MgZrRu4 (space group F-43m) by PBEsol+DMFT => largest lasting moment of a d shell in the paramagnet 0.190 μB, largest instantaneous moment of a d shell 1.553 μB, mass enhancement of the quasiparticles 1.254
YNiSi (space group P-6m2) by PBEsol+DMFT => largest lasting moment of a d shell in the paramagnet 0.055 μB, largest instantaneous moment of a d shell 0.997 μB, mass enhancement of the quasiparticles 1.104
ordered Hf0.125Ti0.125Zr0.75 (space group Cmmm, no. 65) by PBEsol+DMFT => largest lasting moment of a d shell in the paramagnet 0.475 μB, largest instantaneous moment of a d shell 1.706 μB, mass enhancement of the quasiparticles 1.085
L12 MnNi3, +2% uniaxial strain along [001], other dimensions held by PBEsol+DMFT => largest lasting moment of a d shell in the paramagnet 3.488 μB, largest instantaneous moment of a d shell 3.659 μB